First-principles data

[rev-vdW-DF2] amorphous SiO2 with 4.1 F per nm², band of the Si-F stretch of F bonded to Si (mixed with the motion of the slab's own bonds; 4 modes per cell), 1.5 nm² cell (remark: not checked against measurements; one small patch, and a learned potential made the glass): IR intensity per cell with the field normal to the surface = 160 km/mol
[rev-vdW-DF2] otherwise H-terminated Si(110), band of the Si-H stretch of SiH bonded to Si (one mode per cell) at the reacting site after the step Si2H5* → SiH* + SiH4(g) (at two bonded surface atoms (Si-Si2H5 and Si-H)), cell area 1.3 nm² (remark: not checked against measurements; the product may have lower forms): IR intensity per cell with the field normal to the surface = 2.7 km/mol